DFT results

formula & symmetry & functional & average Te-site bond length (first coordination sphere) [Å] \\
\hline
La4O3Te3 & P2/m & DFT (PBEsol) & 3.192 \\
Au2BiSbTe4 & Cc & DFT (PBE) & 2.781 \\
K3GaTe3 & P21/c & DFT (PBE) & 2.679 \\
Li4GeSiTe6 & Cm & DFT (PBE) & 2.705 \\
FeTi2Te3Se & Cm & DFT (PBEsol) & 2.725 \\
InAlTe3 & Cm & PBE+D3(BJ) & 2.787 \\
PbCdTe2 & Cm & r²SCAN+rVV10 & 3.069 \\
HfZrSe3Te3 & Pm & PBE+D3(BJ) & 2.922 \\
PbGe2SiTe5 & Cm & DFT (PBE) & 2.708 \\
GaAlTe3 & C2/m & r2SCAN meta-GGA & 2.747 \\
BeHg3Zn2Te6 & Cm & r2SCAN meta-GGA & 2.711 \\
KNaH2Te2 & Pm & DFT (PBE) & 1.688 \\